First-principles data

BaCu2Pt3 [P6/mmm], neutral H_i center, vs. pure elements, 36 atoms/cell
functional: hybrid DFT (HSE06)
remark: doubtful: it includes the strain energy of another functional's geometry
energy of formation: 0.06 eV

AgCaGe2 [Pnma]
functional: MACE-MPA-0 (machine-learned potential)
bulk modulus: 50 GPa

Cu3Ni4Pd [P2/c], Pt_Pd center, substituted fraction x = 1/4
functional: r2SCAN+rVV10
remark: doubtful: the average over energy may be far from the value at the Fermi level itself, and can even change the other way
spin polarisation near the Fermi level: -61.93 %

NbMoS2Se2 [Imm2], neutral Se vacancy (next to 3 Mo), 24-atom cell, from the pure elements
functional: hybrid DFT (HSE06)
remark: doubtful: it includes the strain energy of another functional's geometry
energy of formation: 3.25 eV

LaPd5P [P4/mmm], Ca substituting for La, 1 in 4
functional: hybrid DFT (HSE06)
D(E) averaged from about 0.4 eV below to about 0.4 eV above E_F: 0.277 states/eV per atom

Al3Mg2Ni [P63/mmc], neutral V_Mg center, calculated in a cell of 36 atoms
functional: HSE12
D(E) averaged from about 0.4 eV below to about 0.4 eV above E_F: 0.257 states/eV per atom

HfRu3Zr2 [P-3m1], (10-10)-oriented surface, 3.9 Å thick film
functional: DFT (r2SCAN)
work function Φ: 3.69 eV

CoNiPt2 [Pmm2], (110)-oriented surface, 8.6 Å thick film
functional: r2SCAN+rVV10
D(E) averaged from about 0.2 eV below to about 0.2 eV above E_F: 0.878 states/eV per atom
spin polarisation near the Fermi level: -61.92 %
max. atomic spin moment m_s: 2.223 μ_B

BiGaLaSb [P21], P_Bi center, substituted fraction x = 1/8
functional: DFT (r2SCAN)
ΔE_sub: 0.04 eV

Ni6PdPt2 [P42/mnm]
functional: EAM (force field)
average volume per atom: 11.9 Å3/atom

Cl6CsMgTl [P312], (11-20)-oriented surface, 9.9 Å thick film
functional: HISS+SOC
computed E_g^dir: 3.764 eV

C2CoLa [Amm2], Ni_Co center, substituted fraction x = 1/8
functional: DFT (r2SCAN)
a-axis length: 3.925 Å
b lattice parameter: 4.535 Å
c lattice constant: 6.128 Å
mean dopant-site bond length (CN = 4): 2.011 Å
change in average atomic volume: 0.185 %

Ni4Ru [I4/m], neutral V_Ni center, calculated in a cell of 30 atoms
functional: DFT (r2SCAN)
D(E) averaged from about 0.4 eV below to about 0.4 eV above E_F: 1.507 states/eV per atom

Mo5NbPt2 [P-4m2]
functional: TM
D(E) averaged from about 0.4 eV below to about 0.4 eV above E_F: 1.062 states/eV per atom

Cu2PtNiAl4 [P4/mmm]
functional: MACE-MPA-0 (machine-learned potential)
bulk modulus: 157 GPa

alpha-nickel(II) molybdate [C2/m], Pd_Ni center (site 2 of 2), substituted fraction x = 1/4
functional: PBEsol+DMFT
largest paramagnetic-state d-shell local moment at long times: 1.849 μ_B
maximum equal-time d-shell moment: 1.898 μ_B

Cu2MgSc [Fm-3m], (110)-oriented surface, 8.9 Å thick film
functional: PET-OMat-S (machine-learned potential)
γ_surf: 1.17 J/m^2

In3GaP2Sb2 [Pm], neutral In vacancy (site 1 of 3), 32-atom cell, from the pure elements
functional: DFT (r2SCAN)
energy of formation: 1.86 eV

MoNi2Cu [P4/mmm]
functional: DFT (PBEsol)
average volume per atom: 11.8 Å3/atom

NbPd5 [C2/m]
functional: r2SCAN+SOC
D(E) averaged from about 0.4 eV below to about 0.4 eV above E_F: 0.745 states/eV per atom

Cu2GeLaSi [I4mm]
functional: HISS
D(E) averaged from about 0.4 eV below to about 0.4 eV above E_F: 0.216 states/eV per atom

In3Pd2 [P-3m1], Ca_In center (11-fold site), substituted fraction x = 1/18
functional: DFT (PBEsol)
ΔE_sub: -0.30 eV

PdPt6Ru [P4/mmm], neutral V_Pt center (next to 2 Pd, 8 Pt and 2 Ru), calculated in a cell of 32 atoms
functional: DFT (PBEsol)
D(E) averaged from about 0.4 eV below to about 0.4 eV above E_F: 1.373 states/eV per atom

SnTe3 [P4/mmm], (110)-oriented surface, 18.9 Å thick film
functional: DFT (LDA)
remark: doubtful
γ_surf: 0.26 J/m^2